Calculated properties

## ε-titanium hydride in I4/mmm
PBEsol results
maximum-to-minimum directional resistivity ratio: 1.10
phonon contribution to the resistivity at T = 300 K along the best-conducting axis: 21.11 μΩ-cm
resistivity of a square wire of width 8 nm at 300 K: 37.5 μΩ-cm